Calculated properties

At the BEEF-vdW level, the (11-20) surface of In5N2PAs2 [R3m] (7.9 Å film) shows an electron affinity χ of 4.75 eV.

At the PBEsol level, Au1 Cs1 Se2 Zn1 [Cmme] shows a ΔE_f of -0.72 eV/atom.

At the optB88-vdW level, the (100) surface of BaMnCoP2 [I-4m2] (7.6 Å film) (remark: doubtful: it includes the strain energy of another functional's geometry) shows a specific surface energy of 1.49 J m-2.

According to mBEEF, neutral V(O) (next to 1 Ir) in Ba2 Ir1 O4 [I4/mmm] (supercell of 35 atoms) has a near-Fermi-level density of states (DOS, window half-width ≈ 0.4 eV) of 0.391 states/eV per atom.

At the r2SCAN level, neutral Mg(In) (site 2 of 2) in In2 Mg1 O6 Sn1 [R3] (supercell of 40 atoms) shows a mean outward displacement of first-shell atoms from the defect site of -0.040 Å and a max. displacement of host atoms of 0.057 Å.

At the MACE-MPA-0 (machine-learned potential) level, Ni(In) in TlSe-type InGaTe2 [I4/mcm] (1 out of 8) (remark: doubtful: the cell's symmetry or starting geometry may have kept it from a lower structure) shows an energy of substitution of 2.72 eV.

At the HSE06 level, BiAlO3 [Pcca] shows a ΔE_f of -2.11 eV/atom.

At the HSE06 level, Sb(Sn) in Ca1 Ni4 Sn2 Sr1 [P-6m2] (1 out of 8) shows a near-Fermi-level density of states (DOS, window half-width ≈ 0.4 eV) of 0.447 states/eV per atom.

At the PBEsol+SOC level, the (010) surface of FeCo5Al6 [Cmmm] (6.0 Å film) shows a near-Fermi-level density of states (DOS, window half-width ≈ 0.2 eV) of 1.027 states/eV per atom, a largest on-site spin moment of 1.678 Bohr magnetons and a maximum on-site orbital magnetic moment (absolute value) of 0.076 Bohr magnetons.

At the rev-vdW-DF2 level, neutral W(Hf) in Ga2 Hf2 W1 [P4/mbm] (30-atom supercell, referenced to the pure elements) (remark: doubtful: it includes the strain energy of another functional's geometry) shows a defect formation enthalpy ΔH_f of 1.24 eV.

According to r2SCAN, In(Hg) in Hg1 Mg1 Te2 [Pmn2_1] (1 out of 8) has a calculated widest band gap in the vicinity of the Fermi level of 0.976 eV and a calculated energy of the lowest unoccupied state relative to the highest occupied state of 0.000 eV.

At the LDA level, Zr2MoSi6 [C222] shows a near-Fermi-level density of states (DOS, window half-width ≈ 0.2 eV) of 0.258 states/eV per atom.

At the r2SCAN level, Ir1 P1 Ti1 [Pnma] shows a cell length a of 6.269 Å, a cell parameter along the b axis of 3.716 Å and a c of 7.131 Å.

According to LDA, the (100) facet of Bi4 Ni1 [P4/nbm] (9.7 Å thick film) (remark: doubtful: it includes the strain energy of another functional's geometry) has a specific surface energy of 0.53 J m-2.

At the HSE06 level, In1 Pt1 Rh2 [I4/mmm] shows a calculated electronic band gap of 0.00 eV.

According to r2SCAN, Ir4 Nb1 Ta1 [P1] has a near-Fermi-level density of states (DOS, window half-width ≈ 0.4 eV) of 0.604 states/eV per atom and a ΔH_mix relative to TaIr2 (C2/m) and NbIr2 (C2/m) of 0.339 meV per atom.

At the r2SCAN level, a (110) slab of Br6 Cs2 Tc1 (thickness: approx. 11 Å, indexing: ordered cell, substitution: I for outermost Br) shows a work function of 5.41 eV.

At the LDA level, Pt(Ru) (site 5 of 5) in Ir1 Ru1 [Cm] (1 out of 15) (remark: doubtful: it includes the strain energy of another functional's geometry) shows an energy of substitution of 0.38 eV.

According to HSE06, Nb2W2S5Se3 [Cm] has a near-Fermi-level density of states (DOS, window half-width ≈ 0.4 eV) of 0.283 states/eV per atom.

According to optPBE-vdW, Se(O) (next to 2 Ir) in pyrochlore iridate Y2Ir2O7 (1 out of 28) has a near-Fermi-level density of states (DOS, window half-width ≈ 0.4 eV) of 0.465 states/eV per atom.

At the HSE06 level, neutral Sc(i) in Hf1 Mg1 O6 Sc2 [R3] (supercell of 40 atoms) shows a calculated widest band gap in the vicinity of the Fermi level of 4.813 eV, a calculated energy of the lowest unoccupied state relative to the highest occupied state of 0.000 eV, a M_tot per cell of 1 Bohr magnetons and a largest on-site spin moment of 0.184 Bohr magnetons.

According to HSE06, As(Sn) in Pt2 Si2 Sn1 [P6_3/mmc] (1 out of 8) has a near-Fermi-level density of states (DOS, window half-width ≈ 0.4 eV) of 0.269 states/eV per atom.

According to r2SCAN, Ga substituting for Si in Fe5Al2Si [Fmmm] (1 in 4) (remark: doubtful: it relaxed to a cell whose proportions differ from the given one's by over 8%) has a near-Fermi-level density of states (DOS, window half-width ≈ 0.4 eV) of 0.631 states/eV per atom, a spin polarization near the Fermi level of 2.49 %, a M_tot per cell of 0.491 Bohr magnetons and a largest on-site spin moment of 2.688 Bohr magnetons.

At the r2SCAN+SOC level, neutral C(i) in C6 Hf1 Ta5 [C2/m] (supercell of 36 atoms) shows a near-Fermi-level density of states (DOS, window half-width ≈ 0.4 eV) of 0.260 states/eV per atom.

According to PBEsol+DMFT, Ru substituting for V in rutile VO2 [P42/mnm] (25% Ru) has a maximum dynamically screened moment of a d shell in the paramagnetic state of 0.721 Bohr magnetons and a largest instantaneous d-shell moment m_inst of 1.605 Bohr magnetons.

According to r2SCAN, C(P) in Al6 As1 P1 Sb4 [P1] (1 out of 4) has a cell length a of 4.160 Å, a cell parameter along the b axis of 8.403 Å, a c of 9.398 Å, a ⟨d_NN⟩ (dopant site, 4-fold coordination) of 2.028 Å and a relative change in mean atomic volume of -2.333 %.

At the HSE06 level, Cs2KRbCa4Bi4 [I4mm] shows a θ_D from the mean sound velocity of 131.4 K.

According to mBJ, Sc substituting for Ti in Mg2TiO4 [P4122] (1 in 4) has a calculated widest band gap in the vicinity of the Fermi level of 3.748 eV and a calculated energy of the lowest unoccupied state relative to the highest occupied state of 0.217 eV.

According to r2SCAN, the (11-20) facet of Al5 Co1 [P-3m1] (8.4 Å thick film) has a net magnetic moment μ of 0.17 μB/atom.

At the r2SCAN level, the (100) facet of In1 La1 O1 [P4/nmm] (8.1 Å thick film) shows a calculated electronic band gap of 0.00 eV.

At the r2SCAN level, neutral C(i) in Al1 Hf1 Pd14 [P4/mmm] (supercell of 32 atoms) shows a near-Fermi-level density of states (DOS, window half-width ≈ 0.4 eV) of 0.778 states/eV per atom.

At the r2SCAN level, rock-salt AmP shows a bulk modulus of 70 GPa.